amorphous InGaZnO4, Ga atom (bonded to 5 O and 1 H; to 5 O without the defect; 1.84 Å from the defect) at an O vacancy holding two H (charge 0; as two H on metals; the missing O was bonded to 1 In, 1 Ga and 1 Zn; nearest metals Ga at 1.8 Å, Zn at 2.2 Å, In at 2.3 Å, Zn at 2.8 Å and Ga at 3.6 Å) / r2SCAN (remark: not checked against measurements; a learned potential made the glass; includes a lasting rearrangement of the glass; with the core hole its sign may differ) / initial-state Ga 1s core-level shift (CLS) from the mean Ga binding energy in the defect-free film 0.12 eV / Ga 1s binding energy shift in the initial-state approximation, relative to the same atom without the defect -0.36 eV